First-principles data

a van der Waals stack of 4 MoSe2 layers ordered AbA, BcB, CaC, AbA from the bottom up (sites labeled bottom to top, uppercase for anions, carriers induced equally by top and bottom gates, Fermi-Dirac occupations at 300 K, frozen geometry) was studied in rev-vdW-DF2 (remark: not checked against measurements), where its share of the carriers on layer 1 from the bottom with 3×10¹³ holes per cm² equals 0.12, its share of the carriers on layer 2 from the bottom with 3×10¹³ holes per cm² equals 0.27, its share of the carriers on layer 3 from the bottom with 3×10¹³ holes per cm² equals 0.37, its share of the carriers on layer 4 from the bottom with 3×10¹³ holes per cm² equals 0.25, its share of the carriers on layer 1 from the bottom with 1×10¹³ holes per cm² equals 0.05 and its share of the carriers on layer 2 from the bottom with 1×10¹³ holes per cm² equals 0.25. AbBcA BaCcB-stacked bilayer In2S3 (α-In2Se3 structure) with the tetrahedral sides facing outward (sites labeled bottom to top, uppercase for anions, carriers induced equally by top and bottom gates, Fermi-Dirac occupations at 300 K, frozen geometry) was studied in rev-vdW-DF2 with spin-orbit coupling (remark: not checked against measurements), where its share of the carriers on layer 1 from the bottom with 3×10¹³ holes per cm² equals 0.51, its share of the carriers on layer 2 from the bottom with 3×10¹³ holes per cm² equals 0.49, its share of the carriers on layer 1 from the bottom with 1×10¹³ holes per cm² equals 0.51, its share of the carriers on layer 2 from the bottom with 1×10¹³ holes per cm² equals 0.49, its share of the carriers on layer 1 from the bottom with 0.3×10¹³ holes per cm² equals 0.51 and its share of the carriers on layer 2 from the bottom with 0.3×10¹³ holes per cm² equals 0.49. Within rev-vdW-DF2 with spin-orbit coupling, a 4-layer stack of H-MoTe2 in AbA BcB AbA BcB stacking (sites labeled bottom to top, uppercase for anions, carriers induced equally by top and bottom gates, Fermi-Dirac occupations at 300 K, frozen geometry) (remark: not checked against measurements) is found to have a share of the carriers on layer 1 from the bottom with 3×10¹³ holes per cm² of 0.27, a share of the carriers on layer 2 from the bottom with 3×10¹³ holes per cm² of 0.25, a share of the carriers on layer 3 from the bottom with 3×10¹³ holes per cm² of 0.08, a share of the carriers on layer 4 from the bottom with 3×10¹³ holes per cm² of 0.40, a share of the carriers on layer 1 from the bottom with 1×10¹³ holes per cm² of 0.15 and a share of the carriers on layer 2 from the bottom with 1×10¹³ holes per cm² of 0.36. Within r²SCAN+rVV10, bilayer α-In2Se3 with AbBcA BaCcB stacking (tetrahedral sides facing away from each other) (sites labeled bottom to top, uppercase for anions, carriers induced equally by top and bottom gates, Fermi-Dirac occupations at 300 K, frozen geometry) (remark: not checked against measurements) is found to have a share of the carriers on layer 1 from the bottom with 3×10¹³ holes per cm² of 0.52, a share of the carriers on layer 2 from the bottom with 3×10¹³ holes per cm² of 0.48, a share of the carriers on layer 1 from the bottom with 1×10¹³ holes per cm² of 0.53, a share of the carriers on layer 2 from the bottom with 1×10¹³ holes per cm² of 0.47, a share of the carriers on layer 1 from the bottom with 0.3×10¹³ holes per cm² of 0.54 and a share of the carriers on layer 2 from the bottom with 0.3×10¹³ holes per cm² of 0.46. Within r²SCAN+rVV10, a 4-layer stack of BN in Ab Bc Ab Bc stacking (sites labeled bottom to top, uppercase for anions, carriers induced equally by top and bottom gates, Fermi-Dirac occupations at 300 K, frozen geometry) (remark: not checked against measurements) is found to have a share of the carriers on layer 1 from the bottom with 3×10¹³ holes per cm² of 0.46, a share of the carriers on layer 2 from the bottom with 3×10¹³ holes per cm² of 0.05, a share of the carriers on layer 3 from the bottom with 3×10¹³ holes per cm² of 0.19, a share of the carriers on layer 4 from the bottom with 3×10¹³ holes per cm² of 0.31, a share of the carriers on layer 1 from the bottom with 1×10¹³ holes per cm² of 0.47 and a share of the carriers on layer 2 from the bottom with 1×10¹³ holes per cm² of 0.07. AbA-BcB-AbA-stacked 3-layer WSe2 (sites labeled bottom to top, uppercase for anions, carriers induced equally by top and bottom gates, Fermi-Dirac occupations at 300 K, frozen geometry) was studied in r²SCAN+rVV10 (remark: not checked against measurements), where its share of the carriers on layer 1 from the bottom with 3×10¹³ holes per cm² equals 0.24, its share of the carriers on layer 2 from the bottom with 3×10¹³ holes per cm² equals 0.52, its share of the carriers on layer 3 from the bottom with 3×10¹³ holes per cm² equals 0.24, its share of the carriers on layer 1 from the bottom with 1×10¹³ holes per cm² equals 0.21, its share of the carriers on layer 2 from the bottom with 1×10¹³ holes per cm² equals 0.58 and its share of the carriers on layer 3 from the bottom with 1×10¹³ holes per cm² equals 0.21. an anti-aligned HfSe2 bilayer in the AbC AcB registry (sites labeled bottom to top, uppercase for anions, carriers induced equally by top and bottom gates, Fermi-Dirac occupations at 300 K, frozen geometry) was studied in rev-vdW-DF2 (remark: not checked against measurements), where its share of the carriers on layer 1 from the bottom with 3×10¹³ holes per cm² equals 0.57, its share of the carriers on layer 2 from the bottom with 3×10¹³ holes per cm² equals 0.43, its share of the carriers on layer 1 from the bottom with 1×10¹³ holes per cm² equals 0.66, its share of the carriers on layer 2 from the bottom with 1×10¹³ holes per cm² equals 0.34, its share of the carriers on layer 1 from the bottom with 0.3×10¹³ holes per cm² equals 0.74 and its share of the carriers on layer 2 from the bottom with 0.3×10¹³ holes per cm² equals 0.26.